DFT results

| crystal | symmetry | method | enthalpy of formation [eV atom⁻¹] |
|---|---|---|---|
| InRh2Sm | Fm-3m, #225 | PBE | -0.64 |